DFT results

r2SCAN+rVV10 predicts that BaSr2Cl6 (I4/mmm) has a volume of 33.5 Å³/atom.
r2SCAN+rVV10 predicts that beta-thallium tellurite has a total magnetic moment per atom of 0.00 μB per atom.
HSE predicts that RbBi2F7 (P-3m1, #164) has a total magnetic moment per atom of 0.00 μB per atom.
r2SCAN+rVV10 gives Rb2TcOBr4 (P4/mmm, #123) a ΔH_f of -1.46 eV per atom.
r²SCAN predicts that ScW2O6 (P42/mnm, #136) has a density of 8.30 g/cm³, an energy relative to competing phases of 100 meV per atom, a crystal binding energy relative to isolated atoms of 6.67 eV per atom and a D(E_F) of 0.34 per eV per atom.
r2SCAN+U predicts that MnHPO4 (Cm, #8) has a volume of 12.2 Å³/atom.
r2SCAN+U predicts that MnRhF6 (P-1, #2) has a volume of 12.0 Å³/atom.
r²SCAN gives Rb2SrCr2O8 (R-3m, #166) a ΔH_f of -2.34 eV per atom.
r2SCAN+U predicts that LiCrF4 (P3, #143) (remark: the magnetic order is undecided) has a largest atomic magnetic moment of 2.39 μB, a net magnetization of 0.19 T and a ferromagnetic stabilization energy relative to the lowest competing magnetic order of -10 meV per magnetic atom.
r2SCAN+rVV10 gives Co2NCl (Pna21) a theoretical energy gap of 0.21 eV.
r2SCANh predicts that Cr2Mo2N5 (I4/mmm) has a theoretical energy gap of 0.00 eV.
GGA-PBE predicts that ErCo4B4 (P42/nmc, #137) has a volume of 9.6 Å³/atom.